[r2SCAN+rVV10] SOCl2 adsorbed on α-cristobalite SiO2(101) with 2.4 OSiMe3 and 2.4 OH per nm², coverage 0.61 per nm², intact (remark: distant slab atoms move, so it may depend on the cell's size; one of several forms of this termination; at best metastable, as a reacted form is lower in r2SCAN+rVV10): smallest H-acceptor separation among surface-donated O-H···O hydrogen bonds = 1.91 Å, largest change in S-Cl bond length on adsorption = 0.012 Å, largest change in S-O bond length on adsorption = 0.008 Å